Calculations on the aqueous conversion of [Zr(C4H4O5)(H2O)5]²⁺ (distorted capped trigonal prismatic, singlet, ligand bound by 1 alcohol O and 1 carboxyl O, protonated at carboxyl O) to [Zr(C4H4O5)(H2O)6]²⁺ (dodecahedral, singlet, ligand bound by 1 alcohol O and 1 carboxyl O, protonated at carboxyl O) (balanced by liquid water; ligand, in any protonation state: L-malate) with PBE0-D3(BJ)/SMD//B3LYP-D4 with no outer waters (remark: not checked against measurements) yield a ΔG°(25 °C) of 11.1 kJ/mol.
With harmonic transition-state theory on optB88-vdW//rev-vdW-DF2, we obtain for the reaction H2* → 2 H* on Al-terminated γ-TiAl(110) precovered with 4.4 N(CH3)2 per nm² (1.37 nm² cell) (remark: the same calculation in rev-vdW-DF2 missed its lab check on clean surfaces' barriers; the saddle is mainly another motion than the bond's breaking) a log10 k_fwd (s⁻¹) at 200 °C of 3.8, a log10 k_fwd (s⁻¹) at 300 °C of 5.0, a log10 k_fwd (s⁻¹) at 400 °C of 5.8, a log₁₀(k_−1/s⁻¹), reverse step, per site with θ = 1 for each reacting adsorbate, T = 300 °C of -4.9 and a log10 of the reactive sticking coefficient at 300 °C, neglecting site blocking by the layer of -6.2.